Computed values

Crystal & System & Method & Remark & Result \\
\hline
H3PO4-assisted hydrolysis of the Si–N bond of SiF2-NH in the SiF2NH(SiH2NH) ring (a silicon nitride cluster model) in aqueous solution & plus 3 explicit H2O, etchant conc. 1 M, proceeding associatively & ωB97M-V/C-PCM//B3LYP-D4 & this method missed its lab check & free energy of adduct intermediate IM3 with respect to the isolated reactants at 25 °C -38.8 kJ/mol; Gibbs free energy change from the separated reactants to the fourth intermediate (an adduct) at 25 °C -30.5 kJ/mol; Gibbs free energy of the fifth intermediate (adduct) relative to the separated reactants at 25 °C -32.7 kJ/mol; Gibbs energy at 25 °C of the fifth transition state, in which the silicon–oxygen bond breaks, measured from the separate reactants -24.0 kJ/mol; free-energy change for forming the sixth intermediate (adduct) from the separated reactants at 25 °C -53.4 kJ/mol; ΔG‡ of the Si-N bond-breaking transition state TS6 with respect to the separated reactants at 25 °C -56.0 kJ/mol \\
cleavage of the Ta–O bond by H3PO4 in water for the TaO(OH)2-OTaO(OH)2 cluster model of Ta2O5 & extra explicit waters: 4, etchant: 1 M, path: new group binds to the metal first & ωB97M-V/C-PCM//B3LYP-D4 & this method missed its lab check; includes the metal's uptake of water; the metal may hold too few waters; forms with a further bridge, which can be much lower, were left out & ΔG(separated reactants → Int3, 25 °C) with the bond unbroken and a new metal-bound group other than H₂O -154.2 kJ/mol; ΔG(isolated reactants → Ta–O cleavage TS4) at 25 °C -94.7 kJ/mol; ΔG_PC relative to isolated reactants (T = 25 °C) -137.7 kJ/mol \\
the aqueous cleavage of the Si-O bond of Si(OSiH3)F2-OSiH3 (a cluster model of SiO2) by H2F3⁻ & 3 further explicit waters, etchant at 1 mol/L, associative path & ωB97M-V/C-PCM//B3LYP-D4 & this method missed its lab check & free energy of adduct intermediate IM3 with respect to the isolated reactants at 25 °C 5.2 kJ/mol \\
breaking of the Ge-O bond in a cluster model of SiGe oxide, Ge(OH)F2-OSiH3, on reaction with HCl in the aqueous phase & microsolvated by 3 additional H2O, c(preassociated etchant) = 1 mol/L, associative path & LC-ωPBE-D3(BJ)/SMD//B3LYP-D4 & this method missed its lab check & free energy of adduct intermediate IM3 with respect to the isolated reactants at 25 °C 0.4 kJ/mol; ΔG(isolated reactants → Ge–O cleavage TS4) at 25 °C 18.9 kJ/mol; ΔG_PC relative to isolated reactants (T = 25 °C) 2.0 kJ/mol \\